Relaxed structures from a DFT study of B at the Σ5 (001) twist grain boundary in bcc W

They can include metastable forms and reference structures, such as a clean host or a free molecule. Learned potentials proposed many of the starting structures, and made any amorphous part.

A periodic cell (BW164), relaxed in r2SCAN with the first 22 atoms held:
165
Lattice="10.0212 0 0 0 10.0212 0 -1.0159 -0.998 26.5271" pbc="T T T"
W 3.924 2.61 0.395
W 0.101 4.39 0.409
W 8.935 7.621 0.395
W 5.112 9.401 0.409
W 9.522 1.002 0.873
W 6.596 2.073 0.872
W 7.433 4.943 0.87
W 4.511 6.012 0.873
W 1.586 7.083 0.872
W 2.423 9.953 0.87
W 2.142 -0.534 24.976
W 4.859 0.544 24.971
W 7.153 4.476 24.976
W -0.151 5.555 24.971
W 7.72 1.461 25.263
W 4.296 3.554 25.27
W 2.71 6.471 25.263
W -0.715 8.565 25.27
W 0.426 1.285 25.908
W 1.564 3.733 25.905
W 5.436 6.295 25.908
W 6.575 8.744 25.905
W 7.504 -0.052 2.283
W 1.514 2.055 2.286
W 2.493 4.958 2.282
W 6.525 7.066 2.285
W 4.509 1.001 2.435
W 8.546 3.014 2.361
W 5.485 3.999 2.364
W 9.519 6.012 2.434
W 3.536 8.025 2.361
W 0.474 9.009 2.364
W 2.486 0.003 3.942
W 9.519 1.002 3.931
W 6.531 1.999 3.943
W 3.502 3.003 3.889
W 0.505 4.01 3.886
W 7.497 5.013 3.943
W 4.51 6.012 3.93
W 1.52 7.01 3.941
W 8.513 8.014 3.89
W 5.516 9.02 3.886
W 7.518 -0.008 5.49
W 4.509 1.002 5.53
W 1.499 2.011 5.498
W 8.519 3.007 5.503
W 5.507 4.009 5.504
W 2.507 5.002 5.488
W 9.518 6.014 5.529
W 6.51 7.021 5.497
W 3.508 8.017 5.501
W 0.496 9.022 5.504
W 2.499 0.008 7.089
W 9.522 1.004 7.084
W 6.512 2.001 7.088
W 3.507 3 7.076
W 0.5 4.009 7.067
W 7.511 5.014 7.093
W 4.512 6.012 7.075
W 1.501 7.015 7.08
W 8.516 8.015 7.08
W 5.511 9.02 7.067
W 5.512 4.003 8.646
W 2.514 5.003 8.641
W 3.495 8.027 8.641
W 0.492 9.023 8.646
W 7.522 -0.002 8.652
W 4.507 0.994 8.695
W 1.5 2.014 8.686
W 8.508 3.011 8.651
W 9.516 6.005 8.69
W 6.512 7.024 8.68
W 9.531 1.009 10.232
W 6.497 2 10.234
W 0.498 4.009 10.214
W 4.532 6.021 10.199
W 1.474 7.009 10.202
W 5.509 9.02 10.214
W 2.503 0.043 10.262
W 3.502 2.966 10.26
W 7.524 5.057 10.277
W 8.501 7.974 10.275
W 8.436 2.948 11.75
W 5.508 4.002 11.721
W 2.63 5.097 11.74
W 3.378 7.934 11.739
W 0.497 9.026 11.721
W 7.593 0.061 11.751
W 4.669 0.819 11.966
W 1.34 2.188 11.963
W -0.292 5.855 11.966
W 6.301 7.171 11.961
W 2.418 0.245 13.295
W 3.587 2.764 13.295
W 7.51 5.241 13.261
W 8.515 7.789 13.262
B 3.003 6.515 13.454
W -0.472 0.597 13.681
W 6.473 2.415 13.687
W 4.86 5.396 13.965
W 1.144 7.633 13.965
W 6.752 -0.432 14.136
W 9.271 3.439 14.138
W 1.826 4.628 14.143
W 4.177 8.4 14.146
W 4.837 0.653 15.486
W 1.169 2.356 15.484
W -0.141 5.654 15.513
W 6.147 7.375 15.511
W 1.953 -0.555 15.719
W 8.013 1.504 15.706
W 4.051 3.566 15.72
W 6.991 4.421 15.694
W 3.002 6.515 15.736
W 9.034 8.61 15.695
W 6.967 -0.503 17.176
W -0.008 0.521 17.201
W 3.003 1.505 17.234
W 6.014 2.487 17.2
W 9.054 3.512 17.183
W 1.959 4.509 17.185
W 5.023 5.515 17.226
W 8.014 6.516 17.217
W 0.982 7.513 17.226
W 4.041 8.521 17.192
W 2.003 -0.505 18.8
W 4.997 0.5 18.765
W 8.011 1.506 18.794
W 1.003 2.509 18.767
W 4.003 3.515 18.8
W 7.02 4.504 18.794
W -0.015 5.515 18.765
W 3 6.517 18.794
W 6.014 7.516 18.767
W 9.008 8.527 18.793
W 7.002 -0.495 20.345
W -0.005 0.501 20.346
W 6.01 2.505 20.345
W 1.992 4.518 20.345
W 2.997 1.508 20.378
W 9.022 3.508 20.367
W 5.009 5.511 20.355
W 8.008 6.519 20.37
W 0.996 7.517 20.355
W 4.01 8.517 20.366
W 2.031 -0.493 21.945
W 4.976 0.498 21.935
W 8.011 1.518 21.94
W 0.994 2.507 21.932
W 4.002 3.499 21.941
W 7.042 4.517 21.942
W -0.035 5.509 21.935
W 3 6.528 21.941
W 6.006 7.519 21.931
W 9.013 8.511 21.939
W 6.007 2.507 23.444
W 0.996 7.519 23.448
W 7.041 -0.449 23.455
W -0.039 0.455 23.452
W 2.028 4.56 23.453
W 4.972 5.465 23.456
W 2.893 1.619 23.611
W -0.905 3.4 23.608
W 7.904 6.628 23.607
W 4.105 8.411 23.605

A periodic cell (BW164), relaxed in r2SCAN with the first 22 atoms held:
165
Lattice="10.0212 0 0 0 10.0212 0 -1.0159 -0.998 26.5271" pbc="T T T"
W 3.924 2.61 0.395
W 0.101 4.39 0.409
W 8.935 7.621 0.395
W 5.112 9.401 0.409
W 9.522 1.002 0.873
W 6.596 2.073 0.872
W 7.433 4.943 0.87
W 4.511 6.012 0.873
W 1.586 7.083 0.872
W 2.423 9.953 0.87
W 2.142 -0.534 24.976
W 4.859 0.544 24.971
W 7.153 4.476 24.976
W -0.151 5.555 24.971
W 7.72 1.461 25.263
W 4.296 3.554 25.27
W 2.71 6.471 25.263
W -0.715 8.565 25.27
W 0.426 1.285 25.908
W 1.564 3.733 25.905
W 5.436 6.295 25.908
W 6.575 8.744 25.905
W 7.505 -0.053 2.283
W 1.514 2.055 2.286
W 2.494 4.958 2.283
W 6.526 7.065 2.285
W 4.509 1.002 2.435
W 8.545 3.015 2.361
W 5.484 4 2.364
W 9.519 6.012 2.435
W 3.535 8.025 2.361
W 0.474 9.009 2.364
W 2.486 0.002 3.942
W 9.52 1.003 3.931
W 6.531 1.999 3.942
W 3.503 3.004 3.89
W 0.505 4.01 3.884
W 7.496 5.014 3.944
W 4.51 6.013 3.932
W 1.52 7.01 3.943
W 8.514 8.014 3.892
W 5.516 9.021 3.883
W 7.519 -0.008 5.487
W 4.508 1.003 5.529
W 1.5 2.012 5.498
W 8.518 3.008 5.5
W 5.507 4.011 5.504
W 2.508 5.004 5.488
W 9.518 6.014 5.532
W 6.51 7.022 5.501
W 3.507 8.017 5.501
W 0.496 9.021 5.504
W 2.499 0.006 7.092
W 9.521 1.002 7.078
W 6.513 2.004 7.083
W 3.507 3.002 7.079
W 0.499 4.009 7.059
W 7.51 5.019 7.097
W 4.511 6.014 7.08
W 1.501 7.013 7.084
W 8.518 8.01 7.084
W 5.513 9.019 7.058
W 7.527 -0.007 8.639
W 8.504 3.017 8.64
W 5.511 4.011 8.649
W 2.516 5.008 8.643
W 3.493 8.023 8.643
W 0.494 9.016 8.649
W 4.507 0.998 8.692
W 1.5 2.01 8.683
W 9.517 6.009 8.707
W 6.511 7.021 8.698
W 9.53 1.01 10.215
W 6.498 1.999 10.217
W 0.498 4.008 10.178
W 4.524 6.02 10.223
W 1.483 7.01 10.225
W 5.509 9.022 10.177
W 2.508 0.052 10.268
W 3.498 2.958 10.267
W 7.521 5.068 10.294
W 8.506 7.965 10.291
W 7.615 0.057 11.733
W 8.415 2.951 11.731
W 5.511 4.004 11.713
W 2.594 5.077 11.735
W 3.414 7.953 11.733
W 0.495 9.024 11.713
W 4.768 0.786 11.97
W 1.246 2.217 11.961
W -0.179 5.741 12.084
W 6.182 7.295 12.087
W 2.462 0.252 13.224
W 3.542 2.757 13.224
W 7.447 5.285 13.239
W 8.577 7.746 13.24
W -0.42 0.544 13.726
W 6.418 2.473 13.735
W 4.705 5.439 13.869
W 1.29 7.596 13.879
W 6.841 -0.478 14.107
W 9.181 3.487 14.108
W 1.782 4.615 14.126
W 4.219 8.412 14.128
B 3.001 1.505 15.032
W 4.932 0.579 15.547
W 1.07 2.43 15.544
W -0.139 5.648 15.51
W 6.143 7.383 15.509
W 2.002 -0.508 15.689
W 8.011 1.505 15.694
W 4.001 3.52 15.687
W 6.951 4.434 15.669
W 3 6.515 15.677
W 9.073 8.599 15.669
W 6.989 -0.51 17.183
W -0.002 0.522 17.2
W 6.005 2.487 17.2
W 9.031 3.521 17.189
W 1.958 4.514 17.189
W 5.006 5.52 17.195
W 8.012 6.518 17.198
W 0.996 7.51 17.196
W 4.04 8.518 17.195
W 3.002 1.506 17.299
W 2.003 -0.508 18.798
W 5.01 0.494 18.781
W 8.01 1.507 18.792
W 0.988 2.517 18.782
W 4.001 3.519 18.797
W 7.012 4.507 18.787
W -0.019 5.522 18.761
W 2.999 6.517 18.785
W 6.016 7.509 18.762
W 9.013 8.524 18.786
W 7.008 -0.497 20.345
W -0.004 0.501 20.348
W 6.008 2.506 20.347
W 1.991 4.52 20.345
W 5.007 5.512 20.348
W 0.997 7.516 20.347
W 2.997 1.508 20.384
W 9.015 3.511 20.367
W 8.008 6.519 20.362
W 4.01 8.515 20.366
W 2.031 -0.495 21.944
W 4.978 0.497 21.939
W 8.01 1.518 21.939
W 0.993 2.508 21.937
W 4 3.5 21.941
W 7.039 4.518 21.941
W -0.037 5.51 21.933
W 2.999 6.528 21.94
W 6.006 7.517 21.929
W 9.013 8.51 21.938
W 6.008 2.508 23.445
W 0.996 7.519 23.446
W 7.041 -0.45 23.454
W -0.039 0.455 23.454
W 2.029 4.562 23.453
W 4.973 5.466 23.455
W 2.894 1.619 23.608
W 9.114 3.402 23.605
W 7.905 6.628 23.603
W 4.105 8.409 23.605

A periodic cell (BW164), relaxed in r2SCAN with the first 22 atoms held:
165
Lattice="10.0212 0 0 0 10.0212 0 -1.0159 -0.998 26.5271" pbc="T T T"
W 3.924 2.61 0.395
W 0.101 4.39 0.409
W 8.935 7.621 0.395
W 5.112 9.401 0.409
W 9.522 1.002 0.873
W 6.596 2.073 0.872
W 7.433 4.943 0.87
W 4.511 6.012 0.873
W 1.586 7.083 0.872
W 2.423 9.953 0.87
W 2.142 -0.534 24.976
W 4.859 0.544 24.971
W 7.153 4.476 24.976
W -0.151 5.555 24.971
W 7.72 1.461 25.263
W 4.296 3.554 25.27
W 2.71 6.471 25.263
W -0.715 8.565 25.27
W 0.426 1.285 25.908
W 1.564 3.733 25.905
W 5.436 6.295 25.908
W 6.575 8.744 25.905
W 7.505 -0.051 2.282
W 1.513 2.058 2.284
W 2.493 4.958 2.283
W 6.525 7.067 2.282
W 4.508 1.002 2.432
W 8.546 3.016 2.361
W 5.484 4 2.365
W 9.519 6.012 2.434
W 3.535 8.026 2.361
W 0.474 9.01 2.364
W 2.484 0.004 3.943
W 9.519 1.002 3.931
W 6.531 2 3.943
W 3.501 3.005 3.89
W 0.504 4.01 3.89
W 7.496 5.014 3.943
W 4.508 6.012 3.931
W 1.52 7.01 3.942
W 8.513 8.014 3.89
W 5.515 9.021 3.885
W 7.518 -0.008 5.488
W 4.507 1.005 5.523
W 1.496 2.013 5.498
W 8.518 3.007 5.504
W 5.506 4.011 5.505
W 2.506 5.003 5.491
W 9.52 6.013 5.53
W 6.509 7.021 5.492
W 3.506 8.019 5.502
W 0.496 9.021 5.504
W 2.496 0.005 7.091
W 9.52 1.003 7.084
W 6.511 2.005 7.089
W 3.501 3.008 7.077
W 0.499 4.009 7.082
W 7.513 5.011 7.09
W 4.509 6.013 7.084
W 1.501 7.014 7.088
W 8.518 8.014 7.077
W 5.51 9.021 7.061
W 7.523 -0.001 8.646
W 3.494 8.022 8.647
W 4.497 1.012 8.673
W 1.489 2.016 8.683
W 8.509 3.011 8.658
W 5.506 4.009 8.652
W 2.508 5.01 8.658
W 9.525 6.004 8.692
W 6.518 7.009 8.663
W 0.496 9.019 8.658
W 5.507 9.021 10.147
W 9.522 1.004 10.245
W 6.489 2.005 10.244
W 0.496 4.009 10.248
W 4.526 6.016 10.24
W 1.492 7.016 10.248
W 2.498 0.041 10.255
W 3.489 2.99 10.259
W 7.523 5.031 10.261
W 8.514 7.98 10.252
W 7.522 0.001 11.757
W 8.435 2.95 11.777
W 5.506 4.011 11.751
W 2.579 5.071 11.777
W 3.495 8.019 11.757
W 0.497 9.021 11.768
W 4.582 0.928 11.905
W 1.362 2.143 11.936
W -0.368 5.876 11.939
W 6.434 7.092 11.898
B 5.507 9.02 12.414
W 2.391 0.218 13.316
W 3.525 2.839 13.337
W 7.486 5.184 13.335
W 8.622 7.804 13.315
W 9.431 0.719 13.561
W 1.578 7.312 13.573
W 6.463 2.425 13.728
W 4.533 5.61 13.708
W 6.764 -0.464 14.218
W 9.283 3.451 14.206
W 1.727 4.572 14.203
W 4.25 8.485 14.22
W 1.27 2.175 15.353
W -0.279 5.846 15.357
W 4.804 0.752 15.49
W 6.222 7.256 15.472
W 1.936 -0.59 15.712
W 8.008 1.508 15.731
W 4.055 3.609 15.715
W 6.957 4.411 15.713
W 3.005 6.513 15.731
W 9.075 8.61 15.713
W 1.941 4.505 17.148
W 6.956 -0.502 17.176
W 0.004 0.519 17.219
W 6.001 2.494 17.227
W 9.067 3.516 17.156
W 5.014 5.525 17.226
W 0.99 7.5 17.218
W 4.052 8.524 17.183
W 3.003 1.509 17.267
W 8.01 6.518 17.27
W 1 2.509 18.748
W -0.012 5.513 18.746
W 2.004 -0.51 18.802
W 4.998 0.503 18.762
W 8.012 1.51 18.796
W 3.995 3.521 18.804
W 7.019 4.501 18.805
W 2.997 6.515 18.796
W 6.011 7.52 18.764
W 9.011 8.532 18.802
W 7 -0.492 20.345
W 1.987 4.519 20.338
W -0.002 0.502 20.353
W 2.996 1.51 20.385
W 6.008 2.506 20.354
W 9.025 3.506 20.359
W 5.006 5.512 20.355
W 8.007 6.518 20.386
W 0.995 7.516 20.352
W 4.011 8.517 20.365
W 2.029 -0.494 21.945
W 4.975 0.498 21.933
W 8.01 1.52 21.939
W 0.994 2.51 21.927
W 4 3.5 21.943
W 7.041 4.517 21.946
W -0.034 5.509 21.929
W 2.999 6.529 21.939
W 6.005 7.52 21.931
W 9.012 8.512 21.942
W 6.006 2.508 23.445
W 0.996 7.519 23.445
W 7.039 -0.448 23.455
W -0.04 0.456 23.453
W 2.028 4.563 23.454
W 4.97 5.466 23.454
W 2.892 1.618 23.612
W 9.115 3.402 23.604
W 7.903 6.628 23.612
W 4.104 8.413 23.606

A periodic cell (W164), relaxed in r2SCAN with the first 22 atoms held:
164
Lattice="10.0212 0 0 0 10.0212 0 -1.0159 -0.998 26.5271" pbc="T T T"
W 3.924 2.61 0.395
W 0.101 4.39 0.409
W 8.935 7.621 0.395
W 5.112 9.401 0.409
W 9.522 1.002 0.873
W 6.596 2.073 0.872
W 7.433 4.943 0.87
W 4.511 6.012 0.873
W 1.586 7.083 0.872
W 2.423 9.953 0.87
W 2.142 -0.534 24.976
W 4.859 0.544 24.971
W 7.153 4.476 24.976
W -0.151 5.555 24.971
W 7.72 1.461 25.263
W 4.296 3.554 25.27
W 2.71 6.471 25.263
W -0.715 8.565 25.27
W 0.426 1.285 25.908
W 1.564 3.733 25.905
W 5.436 6.295 25.908
W 6.575 8.744 25.905
W 7.505 -0.052 2.285
W 1.513 2.056 2.286
W 2.494 4.959 2.286
W 6.524 7.067 2.286
W 4.508 1.001 2.436
W 8.546 3.015 2.365
W 5.484 3.999 2.367
W 9.519 6.011 2.436
W 3.535 8.026 2.365
W 0.474 9.01 2.367
W 2.486 0.003 3.947
W 9.519 1.002 3.936
W 6.532 2 3.947
W 3.502 3.004 3.895
W 0.505 4.01 3.893
W 7.496 5.014 3.947
W 4.508 6.012 3.936
W 1.521 7.01 3.947
W 8.513 8.014 3.895
W 5.516 9.021 3.893
W 7.519 -0.009 5.496
W 4.51 1.003 5.534
W 1.498 2.01 5.502
W 8.518 3.007 5.51
W 5.507 4.01 5.512
W 2.508 5.002 5.497
W 9.52 6.013 5.533
W 6.509 7.021 5.502
W 3.508 8.018 5.509
W 0.496 9.02 5.511
W 2.501 0.004 7.096
W 9.52 1.001 7.092
W 6.514 2.004 7.096
W 3.505 3.004 7.084
W 0.5 4.009 7.085
W 7.512 5.015 7.096
W 4.509 6.012 7.092
W 1.503 7.014 7.096
W 8.515 8.014 7.083
W 5.511 9.019 7.084
W 7.52 -0.002 8.662
W 4.51 0.999 8.693
W 1.497 2.009 8.683
W 8.512 3.011 8.663
W 5.508 4.008 8.662
W 2.509 5.008 8.663
W 9.52 6.009 8.692
W 6.508 7.02 8.683
W 3.501 8.022 8.662
W 0.498 9.019 8.661
W 5.509 9.019 10.248
W 2.508 0.031 10.257
W 9.53 1.002 10.252
W 6.5 2.006 10.254
W 3.498 2.976 10.255
W 0.499 4.009 10.25
W 7.519 5.042 10.257
W 4.518 6.012 10.252
W 1.489 7.016 10.254
W 8.509 7.987 10.254
W 7.563 0.033 11.774
W 8.467 2.974 11.775
W 5.508 4.009 11.763
W 2.553 5.042 11.775
W 3.456 7.983 11.774
W 0.498 9.019 11.763
W 4.621 0.893 11.928
W 1.39 2.111 11.924
W -0.391 5.907 11.927
W 6.398 7.124 11.924
W 2.461 0.146 13.291
W 3.547 2.857 13.294
W 7.471 5.16 13.293
W 8.555 7.872 13.292
W 9.466 0.717 13.589
W 6.559 2.299 13.591
W 4.456 5.723 13.592
W 1.548 7.305 13.588
W 6.733 -0.433 14.225
W 9.291 3.444 14.231
W 1.723 4.576 14.226
W 4.28 8.454 14.23
W 1.394 2.09 15.234
W -0.391 5.926 15.248
W 6.397 7.107 15.242
W 4.63 0.906 15.259
W 1.932 -0.578 15.721
W 8.009 1.508 15.722
W 4.061 3.595 15.722
W 6.944 4.432 15.721
W 2.998 6.518 15.721
W 9.073 8.605 15.722
W 6.95 -0.505 17.133
W 9.061 3.521 17.142
W 1.939 4.505 17.132
W 4.05 8.532 17.143
W 0.004 0.531 17.212
W 5.995 2.483 17.212
W 5.015 5.541 17.212
W 0.985 7.493 17.212
W 2.999 1.511 17.288
W 8.009 6.521 17.288
W 4.998 0.501 18.744
W 0.995 2.515 18.747
W -0.013 5.511 18.744
W 6.006 7.525 18.747
W 2.002 -0.514 18.796
W 8.008 1.51 18.783
W 3.998 3.53 18.797
W 7.013 4.497 18.797
W 2.997 6.52 18.783
W 9.009 8.54 18.796
W 6.996 -0.49 20.333
W -0.007 0.504 20.349
W 6.007 2.507 20.346
W 1.985 4.521 20.334
W 5.004 5.515 20.349
W 0.996 7.518 20.346
W 2.994 1.511 20.387
W 9.023 3.508 20.355
W 8.005 6.521 20.387
W 4.012 8.518 20.355
W 2.027 -0.493 21.94
W 4.974 0.499 21.925
W 8.008 1.52 21.933
W 0.992 2.512 21.923
W 3.999 3.502 21.938
W 7.038 4.518 21.94
W -0.037 5.51 21.925
W 2.998 6.53 21.933
W 6.003 7.522 21.923
W 9.01 8.513 21.937
W 6.005 2.508 23.441
W 0.995 7.519 23.441
W 7.038 -0.447 23.451
W -0.041 0.457 23.45
W 2.027 4.564 23.451
W 4.97 5.467 23.45
W 2.891 1.619 23.611
W 9.114 3.404 23.601
W 7.902 6.63 23.611
W 4.103 8.415 23.601

A periodic cell (BW164), relaxed in r2SCAN with the first 22 atoms held:
165
Lattice="10.0212 0 0 0 10.0212 0 -1.0159 -0.998 26.5271" pbc="T T T"
W 3.924 2.61 0.395
W 0.101 4.39 0.409
W 8.935 7.621 0.395
W 5.112 9.401 0.409
W 9.522 1.002 0.873
W 6.596 2.073 0.872
W 7.433 4.943 0.87
W 4.511 6.012 0.873
W 1.586 7.083 0.872
W 2.423 9.953 0.87
W 2.142 -0.534 24.976
W 4.859 0.544 24.971
W 7.153 4.476 24.976
W -0.151 5.555 24.971
W 7.72 1.461 25.263
W 4.296 3.554 25.27
W 2.71 6.471 25.263
W -0.715 8.565 25.27
W 0.426 1.285 25.908
W 1.564 3.733 25.905
W 5.436 6.295 25.908
W 6.575 8.744 25.905
W 1.521 2.021 2.287
W 2.5 4.923 2.274
W 6.532 7.032 2.287
W 7.511 9.935 2.274
W 4.515 0.969 2.43
W 8.552 2.987 2.358
W 5.49 3.97 2.361
W 9.526 5.98 2.431
W 3.541 7.996 2.36
W 0.48 8.98 2.358
W 2.496 -0.057 3.937
W 9.529 0.945 3.927
W 6.544 1.938 3.93
W 3.515 2.949 3.889
W 0.517 3.956 3.88
W 7.507 4.952 3.939
W 4.517 5.955 3.929
W 1.533 6.949 3.936
W 8.526 7.958 3.885
W 5.527 8.966 3.878
W 7.536 -0.09 5.478
W 4.523 0.919 5.52
W 1.516 1.931 5.489
W 8.538 2.922 5.495
W 5.524 3.928 5.499
W 2.525 4.921 5.485
W 9.538 5.928 5.521
W 6.526 6.938 5.487
W 3.524 7.931 5.498
W 0.513 8.938 5.495
W 5.531 8.911 7.043
W 2.518 -0.107 7.071
W 9.546 0.897 7.073
W 6.532 1.899 7.059
W 3.524 2.897 7.073
W 0.525 3.906 7.051
W 7.532 4.902 7.076
W 4.533 5.905 7.078
W 1.523 6.907 7.079
W 8.539 7.902 7.068
W 7.574 -0.139 8.615
W 8.54 2.89 8.642
W 2.56 4.89 8.646
W 3.515 7.891 8.645
W 0.516 8.889 8.64
W 4.509 0.868 8.669
W 1.532 1.88 8.663
W 5.519 3.88 8.652
W 9.539 5.88 8.685
W 6.538 6.871 8.656
W 6.516 1.809 10.109
W 5.526 8.884 10.126
W 2.532 -0.143 10.244
W 9.615 0.902 10.247
W 0.531 3.894 10.153
W 1.506 6.848 10.21
W 3.492 2.787 10.288
W 7.554 4.855 10.262
W 4.608 5.893 10.276
W 8.499 7.764 10.269
W 7.683 -0.172 11.634
W 5.512 3.695 11.716
W 2.654 4.909 11.719
W 0.468 8.791 11.688
W 8.425 2.807 11.801
W 3.423 7.813 11.764
W 4.732 0.619 12.047
W -0.182 5.619 12.141
B 6.665 1.624 12.405
W 0.972 2.68 12.473
W 5.995 7.732 12.471
W 2.229 0.329 13.034
W 7.263 5.385 13.01
W 3.475 2.714 13.332
W 8.529 7.741 13.326
W 4.634 5.572 13.717
W -0.323 0.534 13.782
W 1.149 7.653 13.996
W 6.835 -0.111 14.112
W 6.062 2.74 14.153
W 9.037 3.669 14.197
W 1.827 4.723 14.185
W 4.048 8.677 14.168
W 6.06 7.614 15.512
W 1.938 -0.368 15.648
W 4.873 0.747 15.61
W 1.022 2.568 15.557
W -0.118 5.757 15.584
W 7.997 1.679 15.701
W 3.966 3.716 15.733
W 6.975 4.712 15.683
W 2.989 6.664 15.676
W 8.996 8.733 15.696
W 6.948 -0.356 17.194
W -0.028 0.646 17.195
W 2.96 1.641 17.221
W 5.977 2.657 17.241
W 9.004 3.655 17.237
W 1.936 4.646 17.22
W 4.982 5.673 17.194
W 7.981 6.672 17.209
W 0.978 7.652 17.209
W 3.996 8.656 17.217
W 1.977 -0.389 18.796
W 4.972 0.618 18.785
W 7.982 1.624 18.8
W 0.967 2.618 18.788
W 3.972 3.627 18.812
W 6.986 4.635 18.803
W -0.039 5.634 18.784
W 2.974 6.634 18.793
W 5.982 7.637 18.777
W 8.987 8.64 18.8
W 4.984 5.607 20.349
W 6.983 -0.402 20.351
W -0.026 0.592 20.351
W 2.975 1.597 20.375
W 5.987 2.602 20.363
W 8.996 3.601 20.385
W 1.971 4.607 20.358
W 7.987 6.613 20.371
W 0.978 7.613 20.355
W 3.987 8.611 20.38
W 2.009 -0.423 21.949
W 4.954 0.569 21.939
W 7.993 1.582 21.941
W 0.981 2.573 21.939
W -0.057 5.582 21.939
W 2.983 6.594 21.939
W 5.992 7.584 21.936
W 8.995 8.575 21.947
W 3.984 3.565 21.951
W 7.02 4.59 21.951
W 0.988 7.558 23.448
W 7.024 -0.409 23.454
W -0.056 0.496 23.46
W 5.999 2.548 23.451
W 2.013 4.603 23.455
W 4.954 5.509 23.459
W 2.887 1.654 23.617
W 9.109 3.434 23.604
W 7.898 6.666 23.617
W 4.098 8.445 23.603

A periodic cell (BW164), relaxed in r2SCAN with the first 22 atoms held:
165
Lattice="10.0212 0 0 0 10.0212 0 -1.0159 -0.998 26.5271" pbc="T T T"
W 3.924 2.61 0.395
W 0.101 4.39 0.409
W 8.935 7.621 0.395
W 5.112 9.401 0.409
W 9.522 1.002 0.873
W 6.596 2.073 0.872
W 7.433 4.943 0.87
W 4.511 6.012 0.873
W 1.586 7.083 0.872
W 2.423 9.953 0.87
W 2.142 -0.534 24.976
W 4.859 0.544 24.971
W 7.153 4.476 24.976
W -0.151 5.555 24.971
W 7.72 1.461 25.263
W 4.296 3.554 25.27
W 2.71 6.471 25.263
W -0.715 8.565 25.27
W 0.426 1.285 25.908
W 1.564 3.733 25.905
W 5.436 6.295 25.908
W 6.575 8.744 25.905
W 7.506 -0.053 2.281
W 1.516 2.054 2.283
W 2.496 4.956 2.282
W 6.527 7.064 2.284
W 4.51 1.001 2.432
W 8.546 3.014 2.36
W 5.486 3.999 2.361
W 9.52 6.011 2.434
W 3.536 8.025 2.36
W 0.475 9.008 2.361
W 2.486 0.001 3.94
W 9.521 1.002 3.928
W 6.533 1.997 3.94
W 3.505 3.003 3.888
W 0.506 4.009 3.879
W 7.497 5.013 3.94
W 4.512 6.013 3.927
W 1.522 7.007 3.938
W 8.515 8.014 3.888
W 5.518 9.02 3.879
W 7.519 -0.009 5.484
W 4.51 1.001 5.522
W 1.501 2.01 5.491
W 8.521 3.005 5.497
W 5.511 4.009 5.499
W 2.509 5.003 5.483
W 9.52 6.012 5.527
W 6.512 7.02 5.497
W 3.51 8.014 5.496
W 0.496 9.02 5.499
W 0.502 4.009 7.047
W 5.515 9.016 7.047
W 2.5 0.002 7.083
W 9.52 0.998 7.075
W 6.517 2.003 7.08
W 3.511 3.001 7.071
W 7.516 5.015 7.092
W 4.517 6.01 7.071
W 1.5 7.013 7.075
W 8.516 8.01 7.078
W 7.534 -0.003 8.644
W 8.502 3.008 8.644
W 5.529 4.013 8.644
W 2.524 5.014 8.633
W 3.491 8.014 8.633
W 0.481 9.009 8.643
W 4.515 1 8.665
W 1.495 2.004 8.655
W 9.514 6.007 8.697
W 6.519 7.017 8.687
W 0.51 4.006 10.148
W 5.504 9.02 10.147
W 9.555 1.012 10.228
W 6.478 1.992 10.231
W 4.54 6.023 10.21
W 1.473 7.002 10.211
W 2.511 0.043 10.262
W 3.498 2.961 10.262
W 7.529 5.064 10.294
W 8.504 7.961 10.29
W 7.617 0.061 11.724
B 2.996 1.506 11.739
W 8.42 2.938 11.723
W 5.52 4.034 11.719
W 2.611 5.107 11.745
W 3.407 7.917 11.742
W 0.489 8.984 11.716
W -0.114 5.64 12.167
W 6.101 7.414 12.195
W 4.933 0.518 12.255
W 1.069 2.511 12.273
W 7.439 5.295 13.226
W 8.58 7.732 13.227
W 2.352 0.224 13.308
W 3.646 2.779 13.314
W -0.344 0.487 13.805
W 6.338 2.526 13.819
W 4.752 5.488 13.899
W 1.237 7.546 13.912
W 6.865 -0.458 14.163
W 9.154 3.469 14.166
W 1.853 4.555 14.162
W 4.143 8.478 14.168
W 4.884 0.619 15.527
W 1.117 2.392 15.527
W -0.108 5.619 15.538
W 6.109 7.415 15.537
W 1.944 -0.571 15.718
W 8.011 1.506 15.706
W 4.058 3.585 15.718
W 6.984 4.465 15.686
W 2.999 6.516 15.699
W 9.036 8.571 15.687
W 6.972 -0.502 17.201
W -0.012 0.516 17.205
W 3 1.507 17.226
W 6.013 2.495 17.207
W 9.045 3.514 17.208
W 1.965 4.508 17.204
W 5.013 5.532 17.213
W 8.011 6.518 17.212
W 0.988 7.501 17.215
W 4.031 8.526 17.212
W 2.002 -0.502 18.801
W 4.998 0.506 18.776
W 8.009 1.508 18.798
W 0.998 2.505 18.778
W 4.001 3.515 18.8
W 7.015 4.509 18.797
W -0.015 5.514 18.776
W 2.998 6.518 18.799
W 6.01 7.519 18.777
W 9.008 8.524 18.797
W 7.002 -0.493 20.352
W -0.006 0.502 20.351
W 2.996 1.509 20.377
W 6.008 2.508 20.351
W 9.019 3.509 20.375
W 1.992 4.516 20.352
W 5.006 5.513 20.355
W 8.007 6.52 20.373
W 0.997 7.518 20.355
W 4.008 8.521 20.374
W 2.029 -0.493 21.947
W 4.974 0.5 21.938
W 8.009 1.519 21.942
W 0.994 2.508 21.936
W 4.002 3.501 21.944
W 7.041 4.519 21.947
W -0.036 5.51 21.938
W 2.999 6.53 21.942
W 6.005 7.519 21.936
W 9.011 8.511 21.943
W 6.006 2.51 23.447
W 0.996 7.52 23.449
W 7.04 -0.449 23.456
W -0.04 0.455 23.456
W 2.029 4.561 23.456
W 4.971 5.466 23.458
W 2.894 1.618 23.61
W 9.116 3.399 23.609
W 7.904 6.63 23.61
W 4.105 8.41 23.61
